r2SCAN+D3(BJ) gives CsTiO6I (space group P312) (remark: doubtful) a harmonic average of the effective mass of holes over crystal directions of 1.960 m₀. PET-OMat-S+D3(BJ) (machine-learned potential) gives LaAgCdSb2 (space group P3m1) (P = 2 GPa) (remark: without LO-TO splitting) a highest-frequency Γ mode without LO–TO splitting of 154 cm⁻¹. DFT (PBEsol) gives Zn4Se2STe (space group I-42m) a volume of 22.8 Å3/atom. HSE06 hybrid DFT gives Cd3Zn2S4Te (space group R3m) a volume of 25.0 Å3/atom. HSE06 hybrid DFT predicts that Na3H2F (space group I4/mmm) (remark: without LO-TO splitting) has a highest-frequency Γ mode without LO–TO splitting of 909 cm⁻¹. DFT-LDA predicts that MgHfRuCu (space group F-43m) has a near-Fermi-level density of states (DOS, window half-width ≈ 0.2 eV) of 0.601 states/eV per atom and a mean Fermi velocity ⟨vF⟩ of 4.861 10⁵ m/s. DFT (PBEsol) gives InPS2Se2 (space group P1) (remark: without LO-TO splitting) a highest-frequency Γ mode without LO–TO splitting of 519 cm⁻¹. DFT (PBEsol) predicts that BaSrAs2 (space group P-6m2) has a formation energy from the elements of -1.06 eV/atom. Hartree-Fock gives Se5S3 (space group P1) (remark: doubtful: it includes the strain energy of another functional's geometry) an alloy formation energy referenced to the C2221 phases of sulfur and selenium of 17.48 meV/atom. DFT (PBEsol) gives Sn3Si7 (space group I-4m2) (remark: without LO-TO splitting) a highest-frequency Γ mode without LO–TO splitting of 461 cm⁻¹. DFT-LDA gives Cs2ZnF4 (space group I4/mmm) a calculated minimum direct band gap of 5.353 eV. DFT (PBEsol) predicts that TiP-type ZrAs (space group P6_3/mmc) (sheared by +3.6% between the [11-20] and [0001] axes) has an electron-phonon interaction constant lambda of 0.214 and an electron mean free path (EMFP) at 300 K of 9.289 nm. r2SCAN+D3(BJ) predicts that CsMgAgSe2 (space group Cmme) has a calculated band gap of 2.66 eV. PET-OMAD-S (machine-learned potential) predicts that Sr4Ti3O10 (space group I4/mmm) (under biaxial strain of +1% in the (001) plane, other dimensions fixed) has an elastic strain energy of 2.757 meV/atom and an average in-plane stress (tensile positive) of 3.486 GPa. WC predicts that BaSrCd4N4 (space group C2/m) has a calculated band gap of 0.00 eV. r2SCAN meta-GGA predicts that CsScS2O8 (space group P-3m1) (remark: without LO-TO splitting) has a highest-frequency Γ mode without LO–TO splitting of 1289 cm⁻¹.